{"formula": "SiO2-covered Si(111)", "case": "Si atom (bonded to 1 H at 1.49 Å and 3 Si at 2.34 to 2.35 Å; 0.8 Å into the Si from the interface) in a stack", "xc": "HSE06 ΔSCF", "remark": "atoms' shifts narrowly missed their lab check; one small model of the interface; the frozen core made Si's shifts 12% too large in test molecules", "Si 2p CLS vs. mean BE inside the Si [eV]": 0.05}